{"compound": "gas-phase DEA reaction IrH2Cl2 + e⁻ → IrHCl2 + H⁻", "method": "ωB97M-V//ωB97X-D3(BJ)", "remark": "not checked against measurements", "thermochemical onset at 0 K [eV]": 1.94}
{"compound": "the gas-phase dissociative ionization e⁻ + InMe3(OH2) → InMe2(OH2)⁺ + CH3 + 2 e⁻", "method": "ωB97M-V//ωB97X-D3(BJ)", "remark": "not checked against measurements", "thermochemical onset at 0 K [eV]": 7.96}